Simulation summary

[DFT-r2SCAN] Hf3Rh6Zn2Ga (Immm): volume = 15.2 Å³ per atom
[optPBE-vdW] cubic MgPtIn (F4̄3m): bulk modulus = 81 GPa
[mBJ] orthorhombic In₂SnTeO₈ (Cmmm): electron effective mass = 0.31 electron masses
[DFT-r2SCAN] KGaSe2 (I4/mcm): volume = 26.4 Å³ per atom
[DFT-PBEsol] TiMoGeC3 (P3m1), +0.8% biaxial strain in the (0001) plane: volume = 12.6 Å³ per atom
[vdW-DF] cubic LuNi₄Au (F4̄3m): density of states within about 0.2 eV of the Fermi level = 1.080 states/eV per atom
[DFT-r2SCAN] tetragonal WSi (P4/nmm), +2% [100] uniaxial strain: volume = 14.1 Å³ per atom
[DFT-PBEsol] orthorhombic TiGe (Cmcm) (remark: without LO-TO splitting): highest zone-center phonon = 304 cm⁻¹